Simulation summary

Task: estimate the PET-MAD-S 1.6 (machine-learned potential) result for ordered Ti0.5Zr0.5SnP (P4mm) (remark: without LO-TO splitting).
Answer: top optical phonon 299 cm-1

Q: What does SevenNet-l3i5 (machine-learned potential) give for gamma′-trinickel aluminide (Pm-3m) (+1.2% biaxial strain in the (110) plane) (remark: without LO-TO splitting)?
A: The top optical phonon is 318 cm-1.